## In3GaN4 (space group R3m)
CHGNet 0.3.0 (machine-learned potential) results
elastic constant C44: 21.93 GPa
Poisson's ratio (Hill average): 0.383
Vickers hardness (empirical estimate): 4.103 GPa
longitudinal speed of sound in a polycrystal: 4.696 km/s
transverse speed of sound in a polycrystal: 2.043 km/s
elastic Debye temperature: 278.6 K

## silver chloride (space group P6<sub>3</sub>mc, hexagonal)
MACE-MPA-0+D3(BJ) (machine-learned potential) results
elastic constant C44: 0.36 GPa
Poisson's ratio (Hill average): 0.493
experiment: AgCl (rock salt, Fm-3m): Poisson's ratio = 0.413 (300 K, Hill average of single-crystal constants, ultrasonic pulse)

## Gd<sub>2</sub>SSe<sub>2</sub> (space group P-6m2, hexagonal)
MACE-MPA-0 (machine-learned potential) results
elastic constant C44: 15.59 GPa

## In<sub>3</sub>Ga<sub>3</sub>AlP<sub>7</sub> (space group R3m, rhombohedral)
PET-MAD-S 1.6+D3(BJ) (machine-learned potential) results
elastic constant C44: 34.88 GPa
Poisson's ratio (Hill average): 0.275
Vickers hardness (empirical estimate): 5.960 GPa
longitudinal speed of sound in a polycrystal: 5.468 km/s
transverse speed of sound in a polycrystal: 3.048 km/s
elastic Debye temperature: 359.2 K

## ScAl<sub>3</sub>O<sub>6</sub> (space group R3, rhombohedral)
SevenNet-0 (machine-learned potential) results
elastic constant C44: 104.3 GPa
Poisson's ratio (Hill average): 0.277
longitudinal speed of sound in a polycrystal: 9.413 km/s
transverse speed of sound in a polycrystal: 5.232 km/s
elastic Debye temperature: 820.5 K

## TaRhIr<sub>2</sub> (space group P4/mmm, tetragonal)
SevenNet-0 (machine-learned potential) results
elastic constant C44: 52.11 GPa
Poisson's ratio (Hill average): 0.405
longitudinal speed of sound in a polycrystal: 4.597 km/s
transverse speed of sound in a polycrystal: 1.838 km/s
elastic Debye temperature: 251.1 K

## MnVP2 (space group P-3m1)
MACE-MPA-0 (machine-learned potential) results
elastic constant C44: 203.5 GPa
Poisson's ratio (Hill average): 0.235
longitudinal speed of sound in a polycrystal: 7.236 km/s
transverse speed of sound in a polycrystal: 4.258 km/s
elastic Debye temperature: 602.2 K

## MgSn<sub>5</sub>O<sub>6</sub> (space group P4mm, tetragonal)
SevenNet-0+D3(BJ) (machine-learned potential) results
elastic constant C44: 1.26 GPa
Poisson's ratio (Hill average): 0.294

## SnSi4Ge5 (space group R3m)
MACE-MPA-0 (machine-learned potential) results
elastic constant C44: 30.25 GPa

## Zr<sub>2</sub>Ti<sub>2</sub>VN<sub>5</sub> (space group R3m, rhombohedral)
PET-OMat-S (machine-learned potential) results
elastic constant C44: 166.2 GPa
Poisson's ratio (Hill average): 0.265
longitudinal speed of sound in a polycrystal: 8.273 km/s
transverse speed of sound in a polycrystal: 4.681 km/s
elastic Debye temperature: 708.7 K

## Mg2ZrSiO6 (space group R3)
SevenNet-0 (machine-learned potential) results
elastic constant C44: 69.77 GPa
Poisson's ratio (Hill average): 0.266
longitudinal speed of sound in a polycrystal: 7.666 km/s
transverse speed of sound in a polycrystal: 4.332 km/s
elastic Debye temperature: 658.2 K

## TaNb<sub>6</sub>P<sub>7</sub> (space group P-6m2, hexagonal)
PET-MAD-S 1.6 (machine-learned potential) results
elastic constant C44: 163.2 GPa

## Zr3Si3N8 (space group P31c)
PET-OMAD-S (machine-learned potential) results
elastic constant C44: 28.34 GPa
Poisson's ratio (Hill average): 0.387
longitudinal speed of sound in a polycrystal: 7.020 km/s
transverse speed of sound in a polycrystal: 3.013 km/s
elastic Debye temperature: 426.2 K

## NbTiN2 (space group P4/mmm), on the lattice of HfTiN2
MACE-MPA-0 (machine-learned potential) results
elastic constant C44: 58.36 GPa
Poisson's ratio (Hill average): 0.320
longitudinal speed of sound in a polycrystal: 7.266 km/s
transverse speed of sound in a polycrystal: 3.741 km/s
elastic Debye temperature: 564.9 K

## VW<sub>4</sub>GeSi<sub>9</sub> (space group I4mm, tetragonal)
MACE-MPA-0 (machine-learned potential) results
elastic constant C44: 159.8 GPa

## YRuBi (space group F-43m, cubic)
GGA-PBEsol results
elastic constant C44: 29.62 GPa
Poisson's ratio (Hill average): 0.339
longitudinal speed of sound in a polycrystal: 4.004 km/s
transverse speed of sound in a polycrystal: 1.978 km/s
elastic Debye temperature: 230.2 K

## CoZn5O6 (space group P3m1)
rigid-ion Morse (force field) results
elastic constant C44: 42.53 GPa
Poisson's ratio (Hill average): 0.380
longitudinal speed of sound in a polycrystal: 5.851 km/s
transverse speed of sound in a polycrystal: 2.575 km/s
elastic Debye temperature: 381.4 K

## TiWRuCo (space group P4mm)
PET-OMat-S (machine-learned potential) results
elastic constant C44: 100.2 GPa
Poisson's ratio (Hill average): 0.328
longitudinal speed of sound in a polycrystal: 5.249 km/s
transverse speed of sound in a polycrystal: 2.655 km/s
elastic Debye temperature: 367.6 K

## CaLu<sub>2</sub>FeO<sub>6</sub> (space group R-3, rhombohedral)
MACE-MPA-0 (machine-learned potential) results
elastic constant C44: 30.03 GPa

## AgCu2Al (space group P-6m2)
PET-OMat-S (machine-learned potential) results
elastic constant C44: 37.08 GPa
Poisson's ratio (Hill average): 0.340
longitudinal speed of sound in a polycrystal: 4.586 km/s
transverse speed of sound in a polycrystal: 2.257 km/s
elastic Debye temperature: 311.3 K

## In<sub>3</sub>P<sub>2</sub>Sb (space group I-4m2, tetragonal), cell parameters taken from In<sub>3</sub>As<sub>2</sub>Sb
MACE-MPA-0 (machine-learned potential) results
elastic constant C44: 27.21 GPa
Poisson's ratio (Hill average): 0.270
longitudinal speed of sound in a polycrystal: 3.840 km/s
transverse speed of sound in a polycrystal: 2.156 km/s
elastic Debye temperature: 225.4 K

## In2GaP2As (space group I-4m2)
GFN1-xTB (tight binding) results
elastic constant C44: 26.47 GPa
Poisson's ratio (Hill average): 0.339
Vickers hardness (empirical estimate): 3.595 GPa
longitudinal speed of sound in a polycrystal: 4.519 km/s
transverse speed of sound in a polycrystal: 2.228 km/s
elastic Debye temperature: 254.1 K

## FeMn<sub>2</sub>CSn (space group P4/mmm, tetragonal)
MACE-MPA-0 (machine-learned potential) results
elastic constant C44: 63.81 GPa

## Al<sub>5</sub>P<sub>3</sub>As<sub>2</sub> (space group R3m, rhombohedral)
GFN1-xTB (tight binding) results
elastic constant C44: 29.67 GPa
Poisson's ratio (Hill average): 0.287
Vickers hardness (empirical estimate): 5.157 GPa
longitudinal speed of sound in a polycrystal: 6.257 km/s
transverse speed of sound in a polycrystal: 3.418 km/s
elastic Debye temperature: 408.4 K